Simulation summary

crystal & system & functional & remark & result \\
\hline
aqueous [CrO2F4]²⁻ & octahedral, singlet & B3LYP-D4/C-PCM with no outer waters & - & zero-point energy 36.6 kJ mol⁻¹; chromium coordination number (CN) 6 \\
thermal atomic layer deposition of RhSi from [RhCl(CO)₂]2 and then SiH₃N(CH₃)₂ on the silicon-terminated RhSi(011) surface (MnP structure, b < a < c) & doses: 10 Pa for 2 s then 100 Pa for 10 s, with 5 s purges & a mean-field microkinetic model on optB88-vdW//rev-vdW-DF2 (worse than guessing on published processes) & this model missed its lab check; growth from the precursor alone may be false; the model has no sink for the precursor's carbon, so any that stays limits growth; some by-products' volatility is assumed; saturation is unsure, as dense layers rebuild the surface; unlimited, CVD-like growth from an endless supply of gas, with solid C favoured; the amount may depend on the film's assumed reach & net Rh GPC at 400 °C 39 atoms/nm²; net Si GPC at 400 °C 52 atoms/nm² \\
clean W(110) & reaction Ru(tmm)(CO)3 → Ru(tmm)(CO)2* + CO* (Ru(tmm)(CO)3 = tricarbonyl(trimethylenemethane)ruthenium) at a full inhibitor layer of butanethiol (bound by BuSH → C4H9* + S* + ½ H2; 2.7 per nm²), 1.48 nm² cell, gas at 10 Pa & transition-state theory on r²SCAN+rVV10 & not checked against measurements; the inhibitors move aside, over an unknown barrier; the product can fall back, so it assumes a further step that takes 1 s; with estimated vibrations & base-10 logarithm of the per-site net rate in s⁻¹ at 150 °C, assuming no competing reactions -2.7; base-10 logarithm of the per-site net rate in s⁻¹ at 250 °C, assuming no competing reactions -5.4; base-10 logarithm of the per-site net rate in s⁻¹ at 350 °C, assuming no competing reactions -7.2 \\
loss of one H atom from adsorbed SiHF₂ to the Ir(211) surface, leaving SiF₂* and H* & - & RPBE//rev-vdW-DF2 & the saddle is mainly another motion than the bond's breaking & forward activation barrier from the adsorbed reactant 0.01 eV \\
α-quartz SiO₂(0001) with a geminal silanol density of 9.7 × 10^14 OH/cm² & etch step (*O)SiF3 + HF(g) → *OH + SiF4(g) (HF breaking the last Si-O back bond, with a neighbouring group of the surface as the proton's relay; once the site has reacted with 1 HF), 1.44 nm² cell & ωB97M-V//r²SCAN+rVV10 & not checked against measurements & adsorption energy before reaction (negative if bound) -0.50 eV; energy of the separated products relative to the separated reactants -0.17 eV; reaction energy from the separated reactants to the adsorbed products, before desorption -0.58 eV; product desorption energy 0.41 eV \\
borophosphosilicate glass with a 3:2:14 molar ratio of boron to phosphorus to silicon (model composition Si₂₈B₆P₄O₇₅) & one CO2 molecule & r²SCAN+rVV10 & not checked against measurements; the glass is a bond-switching model & energy barrier for permeation from the gas phase to the highest saddle point on the most favourable path through the glass, median across 5 simulation cells 0.76 eV; ZPE-corrected permeation barrier (highest point on the lowest-barrier path through the glass, relative to the free gas, median of 5 cells) 0.81 eV; median percolation barrier for diffusion through 5 glass cells, each measured from its deepest site 1.28 eV; ZPVE-corrected diffusion energy barrier (top of the easiest percolation path through the glass, lowest-energy site taken as zero, median over 5 cells) 1.30 eV \\
the aqueous cleavage of the Ta-O bond of TaO(OH)2-OTaO(OH)2 (a cluster model of Ta2O5) by H2PO4⁻ & 3 further explicit waters, etchant at 1 mol/L, a path on which the metal first binds the new group & B3LYP-D4/C-PCM & this method missed its lab check; rough, as its top isn't a saddle; the metal has fewer neighbors than in many solids, so may react far more easily than its film; the metal may hold too few waters; ωB97M-V's barriers on metals are below measured ones; forms with a further bridge, which can be much lower, were left out & rise in G at 25 °C evaluated between the same two points as the ωB97M-V barrier 46.8 kJ mol⁻¹ \\
NiCp2 adsorbed on bare Cu(111) & coverage 1.14 per nm², intact & r²SCAN+rVV10 & this method missed its lab check & adsorption energy, negative when adsorption is favourable -0.98 eV \\